the reaction Mo((CH3)3CN)2(N(CH3)2)2(g) + Si2H6(g) → MoSi2(s) + 2 CH3C(CH2)CH3(g) + 2 CH3NCH2(g) + 5 H2(g) + N2(g) was studied in r²SCAN+rVV10//rev-vdW-DF2 (remark: this method missed its lab check, putting depositions too far uphill), where its ΔE_elec of reaction equals 2.41 eV, its ΔrG at 200 °C, pi = 1 bar for every gas equals -3.54 eV, its ΔrG at 300 °C, pi = 1 bar for every gas equals -4.59 eV and its ΔrG at 400 °C, pi = 1 bar for every gas equals -5.66 eV. Within r²SCAN+rVV10//rev-vdW-DF2, the reaction Ru(C2H5)Cp(CO)2(g) + 7 NH3(g) → Ru(s) + 7 HCN(g) + 2 CO(g) + 12 H2(g) (remark: this method missed its lab check, putting depositions too far uphill) is found to have a ΔE_elec of reaction of 18.70 eV, a ΔrG at 200 °C, pi = 1 bar for every gas of 7.52 eV, a ΔrG at 300 °C, pi = 1 bar for every gas of 5.78 eV and a ΔrG at 400 °C, pi = 1 bar for every gas of 4.02 eV.